Formula & Symmetry & Method & Remark & Calculated band gap [eV] \\
\hline
Ba3Lu2O5Te & P4/mmm & HSE06 & - & 3.00 \\
Rb$_{2}$S$_{3}$ & Cmc2$_{1}$, orthorhombic & TASK & - & 2.23 \\
Ca$_{2}$YSbO$_{6}$ & P2$_{1}$/c, monoclinic & r²SCAN & - & 4.72 \\
LaDyIn$_{2}$O$_{6}$ & Pmn2$_{1}$, orthorhombic & r2SCAN+rVV10 & 4f levels left out & 3.42 \\
BaSiO$_{3}$ & P2$_{1}$2$_{1}$2$_{1}$, orthorhombic & HSE06 & - & 6.38 \\
Rb$_{2}$Te$_{3}$ & Pnma, orthorhombic & HSE06 & - & 1.39 \\
NaBiGeTe$_{3}$ & P3m1, trigonal & HSE06 & - & 1.36 \\
Sc2Ti2O7 & Fd-3m & an optimally tuned hybrid & - & 4.24 \\
Li3BiS3 & R-3 & HSE06 & - & 3.17 \\
NaTlTe & P4/nmm & HSE06+D3 & - & 1.58 \\
Sc5BSe4 & I4/m & r2SCAN+rVV10 & - & 0.00 \\
Fe3Pd8 & I4/mmm & r²SCAN & - & 0.00 \\